First-principles data

interstitial O near the interface of SiO2 on 4H-SiC(11-20), 1.4 Å into the 4H-SiC from interface 1, bonded to 2 Si at charge +2, bonded to 3 Si at charge -2; HISS (remark: one site in one model; includes a wider rearrangement of the stack; its rebonding leaves an atom further out short of a bond; the defect moves or rebonds away from this site; the same calculation in HSE06 missed its lab check); effective correlation energy U (charge +1) 1.24 eV; effective correlation energy U (charge 0) 2.82 eV